First-principles data

At the r2SCAN meta-GGA level, SrTa3Ir2PtCuSn4 (R3m) shows an average volume per atom of 21.4 Å³/atom.